Cs2Cu3HfF12 (R-3m) by r²SCAN (remark: not the ground state) -> maximum spin magnetic moment on a single atom 0.797 μB
orthorhombic CuSbSnS4 (Imma, #74), neutral Cu self-interstitial (Cu_i), 28-atom host supercell, chemical potentials taken from the elemental phases by PET-OMat-S (machine-learned potential) -> E_f 0.36 eV
monoclinic In2Au2Sn (P2_1/m, #11), (010) surface, 4.7 Å thick layer by r²SCAN -> vacuum work function 4.33 eV
tetragonal La3AuZn2 (P4/mmm, #123), (110) surface, 7.9 Å thick layer by HSE06 (remark: doubtful) -> DOS within ~0.2 eV of EF 0.861 states/eV per atom
tetragonal Fr5CuO2Po (P4/mmm, #123), Cl substitutional on Po (Cl_Po), sublattice concentration 1/4 by r²SCAN (remark: doubtful: the moment doesn't fit the electron count, so bands are partly filled on this k-mesh) -> total magnetization of the cell 0.751 μB, maximum spin magnetic moment on a single atom 0.005 μB
trigonal Al2BP2As (P3m1, #156), neutral As vacancy defect (Vac_As), 54-atom host supercell, chemical potentials taken from the elemental phases by r²SCAN -> E_f 4.01 eV
cubic CuF3 (Im-3, #204), neutral F self-interstitial (F_i), 32 atoms per supercell by GGA-PBEsol (remark: doubtful: the cells may differ in a second way, such as a distortion that only some of them made, so their differences needn't come from the stated change) -> DOS within ~0.4 eV of EF 0.520 states/eV per atom
rhombohedral B5P3AsSb (R3m, #160), S substitutional on P (S_P) (site 3 of 3), sublattice concentration 1/12 by optB88-vdW (remark: doubtful: it includes the strain energy of another functional's geometry) -> ΔE_sub 1.22 eV
Ni3Si (I4/mmm), (100) surface, 3.5 Å film by HSE03 -> calculated band gap 0.00 eV [experiment: bulk Ni3Si (Pm-3m): band gap 0 eV (metallic, no gap)]
monoclinic Ti3SiO8 (Cm, #8), vanadium substitutional on Ti (5-fold site), sublattice concentration 1/9 by r²SCAN+D3(BJ)-ATM -> calculated E_gap (HOMO-LUMO) 1.221 eV
monoclinic La4Fe4Si3Ge5 (Cm, #8) by r²SCAN+rVV10 (remark: doubtful: it includes the strain energy of another functional's geometry) -> enthalpy of formation -0.52 eV per atom
monoclinic InPd2SbBi (C2/m, #12) by HSE06 -> calculated band gap 0.00 eV